Simulation summary

1. TaVO4 in Pmn21, no. 31: SevenNet-0 (machine-learned potential) bulk modulus 129 GPa
2. NaTl2MnO3 in P42/mnm, no. 136: PBE+U formation energy -1.32 eV per atom